FeAl6 [Cmcm], (111) surface by BEEF-vdW, on RPBE's structures => ΔE_OH* (BEEF-vdW) -1.69 eV, Cl adsorption energy (BEEF-vdW) -1.79 eV, ΔΔE_ads(Cl − OH) from DFT with BEEF-vdW -0.09 eV
RhBi2 [P-1], (100) surface by BEEF-vdW, on RPBE's structures => ΔE_OH* (BEEF-vdW) 0.63 eV, ΔE_OOH* (BEEF-vdW) 3.72 eV, BEEF-vdW adsorption energy difference (OH minus OOH) -3.09 eV
Ti6SiN4 [Cmcm], (130) surface by BEEF-vdW, on RPBE's structures => ΔE_OH* (BEEF-vdW) -2.02 eV, Cl adsorption energy (BEEF-vdW) -2.54 eV, ΔΔE_ads(Cl − OH) from DFT with BEEF-vdW -0.52 eV